DFT results

Task: estimate the r2SCAN+rVV10 result for the reaction Zr-O + H2O → Zr-OH + H-O of one molecule with one Zr-O bond in amorphous ZrO2 (at one 1.96 Å bond picked for a low product, with the attacked Zr bonded to 6 O, and the leaving O to 2 Zr at an angle of 146° to the bond, with the molecule beside it, before it reacts) (remark: a learned potential made the glass; other bonds change too).
Answer: internuclear distance r between the attacked zirconium and the leaving oxygen 2.12 Å, distance of the molecule's oxygen atom from the attacked zirconium atom 2.34 Å, separation between the incoming molecule's O and the transferred H 1.00 Å and leaving O–transferred H separation 2.43 Å

Task: estimate the r2SCAN+rVV10 result for the reaction Zr-O + H2O → Zr-OH + H-O of one molecule with one Zr-O bond in a-Zr2Al2O7 (at one 2.38 Å bond picked as typical, with the attacked Zr bonded to 7 O, and the leaving O to 1 Al and 3 Zr at angles of 87°, 90° and 129° to the bond, in the product) (remark: a learned potential made the glass; other bonds change too; the molecule splits at another bond first; the attacked bond doesn't fully break).
Answer: internuclear distance r between the attacked zirconium and the leaving oxygen 2.33 Å, distance of the molecule's oxygen atom from the attacked zirconium atom 2.42 Å, separation between the incoming molecule's O and the transferred H 3.90 Å and leaving O–transferred H separation 0.98 Å